glassy InGaZnO4, O atom (neighbours Zn at 1.93 Å (which has 4 O), Zn at 2.04 Å (4 O), Zn at 2.09 Å (5 O), In at 2.13 Å (5 O); 2.58 Å from the defect) at an O vacancy holding one H (charge +1; as H on metal; the missing O was bonded to 2 In, 1 Ga and 1 Zn; nearest metals Ga at 2.0 Å, In at 2.3 Å, Zn at 2.3 Å, In at 2.4 Å and Zn at 3.3 Å)
functional: LAK on r2SCAN geometries
remark: such values missed their lab check; a learned potential made the glass; the sign means little, as η is near 1
oxygen-17 quadrupolar coupling C_Q: -1.70 MHz
quadrupole asymmetry parameter η: 0.81